Calculated properties

Calculations on neutral Rh on the Cu site (site 3 of 3) in intermetallic Rh3Cu5 [No. 166] (32-atom supercell) with r2SCAN meta-GGA yield an average outward relaxation of the first-neighbor shell around the defect of 0.018 Å and a maximum atomic displacement in the host lattice of 0.029 Å.

Calculations on a (11-20)-oriented surface of W2MoCrN4 (tungsten molybdenum chromium nitride) [No. 187] (4.2 Å thick film) with r2SCAN+rVV10 yield a calculated band gap of 0.00 eV.

With DFT-LDA, we obtain for a (010)-oriented surface of intermetallic NiBi3 [No. 62] (4.1 Å thick film) a vacuum work function of 4.12 eV.

Calculations on a neutral Se-site vacancy (site 2 of 2) in LiAlSe2 (lithium aluminum selenide) [No. 33] (32-atom cell, μi = μi(pure element)) with r2SCAN meta-GGA yield a defect formation energy of 3.68 eV.

With DFT (PBEsol), we obtain for a slab cut parallel to the (10-10) plane of intermetallic LaNi2Ga (slab thickness of about 11 Å, indexed in the ordered cell, La atoms nearest the surface replaced with Ce) a vacuum work function of 3.75 eV.

Calculations on intermetallic RuCu [No. 187] with MACE-MPA-0 (machine-learned potential) yield a ΔHf of 0.30 eV/atom.

Calculations on NaBGeO4 [I-4] with r2SCAN meta-GGA yield a directional harmonic mean hole mass ⟨1/mh*⟩⁻¹ of 2.493 mₑ.

With WC, we obtain for ordered Sc0.75In0.125Ga0.125N [No. 5] a calculated band gap of 0.81 eV.